| Crystal | System | Theory | Remark | Result |
|---|---|---|---|---|
| free-standing (112) slab of tetragonal (P42/nmc) HfO2 with 8 cation layers | hkl in the 3.6 × 3.6 × 5.2 Å cell setting, 1 NH3/36 Å² adsorbed on each face | r²SCAN+rVV10 | not checked against measurements; it may have no barrier to the lower form; sensitive to the arrangement of H; only metastable | Δd_7,8/d_bulk (cation layers counted from the higher-vacuum-level face) -8.5 % |
| a free-standing (101) film of 8 cation layers cut from polar orthorhombic (Pca21) ZrO2 | polar axis c, with 1 HCl taken up on each face per 37 Å² cell, faces named by its polarization as cut | r²SCAN+rVV10 | not checked against measurements; the film left that phase as it relaxed, and what it became depends on the search | deviation of the cation interplanar spacing d_7,8 from its bulk value (planes indexed from the surface with positive polarization charge) -20.2 % |